DFT results

When low-density non-crystalline InGaZnO₄ (mass density 5.53 g/cm³) (quenched structure 4, no defects) is calculated with LAK ΔSCF on r2SCAN geometries (remark: such values missed their lab check; a learned potential made the glass), the offset of the average oxygen 1s minus indium 3d binding-energy difference from the crystalline In₂O₃ value is 0.22 eV, the average O 1s − Ga 2p core-level binding energy difference minus that of crystalline β-Ga₂O₃ is -0.27 eV and the offset of the average oxygen 1s minus zinc 2p binding-energy difference from the crystalline ZnO value is -0.32 eV.